Within PET-MAD-S 1.6 (machine-learned potential), Cd1 Pb2 S3 [Imm2] is found to have a shear modulus (Hill average) of 14.76 GPa, a Young's modulus (Hill average) of 38.09 GPa, a Poisson's ratio (Hill average) of 0.291, a longitudinal speed of sound in a polycrystal of 2.720 km/s, a transverse speed of sound in a polycrystal of 1.478 km/s and an elastic Debye temperature of 166.7 K.

Within PBEsol, the point defect Mn_i^{×} in Mn3 Rb2 Se4 [Ibam] (36-atom cell) (remark: not the ground state) is found to have a net spin moment of the cell of 62.99 μB and a largest spin moment on one atom of 4.329 μB.

Within PBEsol, a neutral O vacancy (site 3 of 3) in La2MoO6 [P21/c] (36-atom cell) (remark: doubtful: two programs disagree under PBEsol) is found to have a net spin moment of the cell of 0.000 μB and a largest spin moment on one atom of 0.370 μB.

Within r2SCAN, the (11-20) surface plane of Ag2 Ga1 Sc4 Zn1 [R-3m] (9.5 Å film) is found to have a mean distance to the nearest neighbour of 2.840 Å, a distance between the film's outermost nuclei of 7.328 Å and a shortest distance between two atoms of 2.762 Å.

Within r2SCAN, the (10-10) surface plane of In3 La3 Pt2 [P-62m] (6.7 Å film) is found to have a mean distance to the nearest neighbour of 2.868 Å, a distance between the film's outermost nuclei of 5.282 Å and a shortest distance between two atoms of 2.788 Å.

Rh3 Ti2 Y1 [P4/mmm] was studied in r2SCAN, where its lattice constant a equals 3.091 Å, its lattice constant c equals 10.37 Å, its density equals 8.272 g/cm³, its mean distance to the nearest neighbour equals 2.692 Å and its mean distance from Ti to its 8 nearest neighbours equals 2.652 Å.

Hf3 Ni2 Zn9 [Immm] was studied in r2SCAN, where its calculated band gap equals 0.00 eV.

Within PBEsol, a neutral Au-on-Y antisite in Ca2YAu3 [Cmmm] (24-atom cell) is found to have a density of states within about 0.4 eV of the Fermi level of 0.588 states/eV per atom.

The point defect V_N^{×} (next to 3 Al, 2 Sc and 1 Y) in Al2 N6 Sc3 Y1 [C2/m] (36-atom cell) was studied in SCAN+rVV10, where its calculated widest gap near the Fermi level equals 0.420 eV and its calculated gap between filled and empty levels equals 0.000 eV.

Hf4AuZnN2 [P-6m2] was studied in HSE06 (remark: doubtful: it includes the strain energy of another functional's geometry), where its formation energy equals -1.05 eV per atom.

The point defect Ag_Cu (5-fold site) in mcbirneyite (Cu3V2O8) (1 in 6) was studied in PBEsol+U, where its net spin moment of the cell equals 4 μB and its largest spin moment on one atom equals 0.681 μB.

The point defect Si_C (site 1 of 2) in Al1 C3 Nb4 [P63/mmc] (4.17% Si) was studied in LDA, where its density of states within about 0.4 eV of the Fermi level equals 0.315 states/eV per atom.

Within PBEsol, a (110) thin film of Ir4 Mg1 (about 13 Å thick ({210} on the underlying cubic axes), with Pt for the outermost Ir) is found to have a density of states within about 0.2 eV of the Fermi level of 0.990 states/eV per atom.

Within r2SCAN+rVV10, Se-site vanadium (site 2 of 2) in β-SeO2 (1 in 8) is found to have a substitution energy of -4.61 eV.

Within vdW-DF-cx, Bi substituting for Pt in PtTeCl2 [P21/m] (1 in 8) (remark: doubtful: it includes the strain energy of another functional's geometry) is found to have a substitution energy of -0.27 eV.

Within rev-vdW-DF2, an atomically thin sheet of Re1 S6 Ta1 W1 is found to have an ionization energy of 5.89 eV.